Calculated properties

formula  system  method  remark  ⁵⁵Mn isotropic hyperfine coupling constant [MHz]  axial hyperfine constant b(⁵⁵Mn) (A∥ = A_iso + 2b) [MHz]
alpha-gallium nitride  manganese–arsenic complex (Mn_Ga–As_N), charge -1, spin 5/2, about C3v symmetry, nucleus: Mn with 3 N at 2.05 Å and 1 As at 2.35 Å, part of the defect and with the most spin  r2SCAN on HSE06 geometries  transition-metal guests' couplings missed their lab check; the orbital term is left out, and may be large  -51.7  -2.46